| Compound | Space group | Functional | NN Sc–Se separation [angstrom] | NN Np–Se separation [angstrom] | NN K–Se separation [angstrom] |
|---|---|---|---|---|---|
| K2NpSc2Se6 | C2/m, #12 | r²SCAN+rVV10 | 2.73 | 2.81 | 3.24 |